Q: What does r2SCAN+rVV10 with HSE06 band edges give for C2/c Li3TaO4(001) on Amm2 La4O4Se3(100)?
A: The band offset VBM(Li₃TaO₄) − VBM(La₄O₄Se₃) is -2.48 eV and the band offset CBM(Li₃TaO₄) − CBM(La₄O₄Se₃) is 1.45 eV.